First-principles data

HSE06 hybrid DFT run on interstitial H near SiO2 on Si-strained Si0.75Ge0.25(110), 0.6 Å into the Si0.75Ge0.25 from interface 2, bonded to 1 O at charge +1, bonded to 1 Si at charge -1 (remark: one site in one model; this method missed its lab check) finished: one third of the trace of the 29Si hyperfine tensor A, atom with the most spin, charge state 0 = -247.2 MHz
HSE06 hybrid DFT run on SiO2/Si(001) interface, Si dangling bond (backed by three Si, a model of the Pb1 centre) near the interface, 0.7 Å into the Si from interface 2 (remark: one site in one model; this method missed its lab check) finished: one third of the trace of the 29Si hyperfine tensor A, atom with the most spin, charge state 0 = -285.4 MHz
HSE06 hybrid DFT run on nitrogen vacancy near the Si3N4/Si(001) interface, 3.2 Å into the amorphous Si3N4 from interface 1, at a site bonded to 3 Si (remark: one site in one model; this method missed its lab check) finished: one third of the trace of the 29Si hyperfine tensor A, atom with the most spin, charge state 0 = -1072.4 MHz
HSE06 hybrid DFT run on O vacancy near the interface of a HfO2 and SiO2 bilayer on Si(110), HfO2 outermost, 2.5 Å into the amorphous SiO2 from interface 1, the upper (110) face of Si against SiO2, at a site bonded to 2 Si (remark: one site in one model; this method missed its lab check) finished: one third of the trace of the 29Si hyperfine tensor A, atom with the most spin, charge state +1 = -1056.9 MHz
HSE06 hybrid DFT run on O vacancy with added 2 H near the interface of HfO2/SiO2 on Si0.75Ge0.25(001) strained to Si, 0.1 Å into the amorphous SiO2 from interface 1, the upper (001) face of Si0.75Ge0.25 against SiO2 (remark: one site in one model; the passivant doesn't stay bonded at the defect; this method missed its lab check) finished: one third of the trace of the 29Si hyperfine tensor A, atom with the most spin, charge state +1 = -365.6 MHz
HSE06 hybrid DFT run on Si vacancy near the pseudomorphic Si0.75Ge0.25/Si(001) interface, 7.5 Å into the Si from interface 1, at a site bonded to 4 Si (remark: one site in one model; this method missed its lab check) finished: one third of the trace of the 29Si hyperfine tensor A, atom with the most spin, charge state -1 = -361.1 MHz
HSE06 hybrid DFT run on an O vacancy near the interface of SiO2 on Si3N4, 0.2 Å into the amorphous Si3N4 from interface 1, at a site bonded to 2 Si (remark: one site in one model; the carrier is trapped on other atoms nearby; this method missed its lab check) finished: one third of the trace of the 29Si hyperfine tensor A, atom with the most spin, charge state -1 = -1075.7 MHz
HSE06 hybrid DFT run on near-interfacial V_O in an amorphous SiO2/InGaZnO4 bilayer, both layers amorphous, 5.6 Å into the amorphous SiO2 from interface 2, at a site bonded to 2 Si (remark: one site in one model; this method missed its lab check) finished: one third of the trace of the 29Si hyperfine tensor A, atom with the most spin, charge state +1 = -359.6 MHz
HSE06 hybrid DFT run on an N vacancy near the interface of Si3N4 on the polar faces of GaN, 4.0 Å into the amorphous Si3N4 from interface 2, the N face, (000-1), of GaN against Si3N4, at a site bonded to 3 Si (remark: one site in one model; this method missed its lab check) finished: one third of the trace of the 29Si hyperfine tensor A, atom with the most spin, charge state +2 = -859.8 MHz
HSE06 hybrid DFT run on O vacancy with added 2 H near the interface of SiO2 on the polar faces of 4H-SiC, 0.9 Å into the amorphous SiO2 from interface 1, the Si face, (0001), of 4H-SiC against SiO2 (remark: one site in one model; the passivant doesn't stay bonded at the defect; this method missed its lab check) finished: one third of the trace of the 29Si hyperfine tensor A, atom with the most spin, charge state +3 = -473.9 MHz
HSE06 hybrid DFT run on an O vacancy with added F near the interface of amorphous HfO2 on amorphous SiO2, 0.3 Å into the amorphous HfO2 from interface 1 (remark: one site in one model; this method missed its lab check) finished: one third of the trace of the 29Si hyperfine tensor A, atom with the most spin, charge state 0 = -922.0 MHz
HSE06 hybrid DFT run on silicon vacancy close to the Si(001)/Si4O5N2 interface, 5.0 Å into the Si from interface 2, at a site bonded to 4 Si (remark: one site in one model; this method missed its lab check) finished: one third of the trace of the 29Si hyperfine tensor A, atom with the most spin, charge state +1 = -254.0 MHz
HSE06 hybrid DFT run on SiO2/GaN(1-100) interface with a nearby oxygen vacancy, 2.2 Å into the amorphous SiO2 from interface 2, at a site bonded to 2 Si (remark: one site in one model; this method missed its lab check) finished: one third of the trace of the 29Si hyperfine tensor A, atom with the most spin, charge state +1 = -370.1 MHz
HSE06 hybrid DFT run on a Si dangling bond (backed by three Si) near the interface of HfO2 on Si(001), 0.7 Å into the Si from interface 2, the lower (001) face of Si against HfO2 (remark: one site in one model; this method missed its lab check) finished: one third of the trace of the 29Si hyperfine tensor A, atom with the most spin, charge state 0 = -123.8 MHz